Computed values

## tetragonal ordered HgS0.5Se0.25Te0.25 (space group I-42m, no. 121)
DFT-r2SCAN results
lattice constant a: 6.168 Å
lattice constant c: 12.30 Å

## Sb4Te3 (space group R-3m), V substituting for Sb (6-fold site), 1 in 16
DFT-r2SCAN results
lattice constant a: 4.286 Å
lattice constant c: 42.90 Å
mean distance from the doped site to its 6 nearest neighbours: 2.884 Å
change in volume per atom: -2.041 %

## Cd7ZnS2Se6 (space group Pm), As substituting for S (next to 3 Cd and 1 Zn), 1 in 4
DFT-r2SCAN results
lattice constant a: 7.328 Å
lattice constant b: 4.261 Å
lattice constant c: 14.22 Å
mean distance from the doped site to its 4 nearest neighbours: 2.554 Å
change in volume per atom: 0.725 %

## TiAl3-type Pd3In, Si(Pd) center (site 2 of 2), 1 in 24
DFT-r2SCAN results
lattice constant a: 4.089 Å
lattice constant c: 7.669 Å
mean distance from the doped site to its 12 nearest neighbours: 2.769 Å
change in volume per atom: 0.293 %

## orthorhombic Ru2CoPtAl4 (space group Cmmm, no. 65)
DFT-r2SCAN results
lattice constant a: 5.958 Å
lattice constant b: 11.70 Å
lattice constant c: 3.005 Å

## tetragonal MgHfZrPd (space group P4mm, no. 99)
DFT-r2SCAN results
lattice constant a: 3.270 Å
lattice constant c: 7.451 Å

## hexagonal Au3Ag2Bi3 (space group P63/mcm, no. 193), Cd(Ag) center, 1 in 8
DFT-r2SCAN results
lattice constant a: 8.567 Å
lattice constant c: 5.750 Å
mean distance from the doped site to its 8 nearest neighbours: 2.946 Å
change in volume per atom: 0.587 %

## La5Pb3S (space group P63/mcm)
DFT-r2SCAN results
lattice constant a: 9.667 Å
lattice constant c: 7.156 Å

## orthorhombic Ti2Pt2InBi (space group Fdd2, no. 43), Au(Pt) center, 1 in 8
DFT-r2SCAN results
lattice constant a: 8.888 Å
lattice constant b: 8.875 Å
lattice constant c: 12.61 Å
mean distance from the doped site to its 8 nearest neighbours: 2.767 Å
change in volume per atom: 1.123 %

## orthorhombic ZrMo2VS8 (space group Imm2, no. 44), Sc(Mo) center, 1 in 4
r2SCAN+D3(BJ) results
lattice constant a: 3.333 Å
lattice constant b: 24.02 Å
lattice constant c: 5.788 Å
mean distance from the doped site to its 6 nearest neighbours: 2.534 Å
change in volume per atom: 2.934 %

## orthorhombic MgSe (space group Pmmn, no. 59), S(Se) center (site 2 of 2), 8.33% S
DFT-HSE06 results
lattice constant a: 4.212 Å
lattice constant b: 12.93 Å
lattice constant c: 6.195 Å
mean distance from the doped site to its 4 nearest neighbours: 2.476 Å
change in volume per atom: -1.044 %

## tetragonal ordered ZrIn0.5Al0.5 (space group P4/mmm, no. 123)
DFT-r2SCAN results
lattice constant a: 3.075 Å
lattice constant c: 8.714 Å

## Ca2IrCuN (space group P4/mmm)
DFT-r2SCAN results
lattice constant a: 4.983 Å
lattice constant c: 3.749 Å

## monoclinic BaH2Sn2O4 (space group P21/m, no. 11)
DFT-r2SCAN results
lattice constant a: 7.243 Å
lattice constant b: 5.776 Å
lattice constant c: 7.610 Å

## KNbO3 (space group Amm2), Sr substituting for K, 1 in 6
DFT-r2SCAN results
lattice constant a: 4.000 Å
lattice constant b: 5.659 Å
lattice constant c: 5.662 Å
mean distance from the doped site to its 12 nearest neighbours: 2.784 Å
change in volume per atom: -1.504 %

## Ga5N3P2 (space group R3m)
DFT-r2SCAN results
lattice constant a: 3.446 Å
lattice constant c: 42.70 Å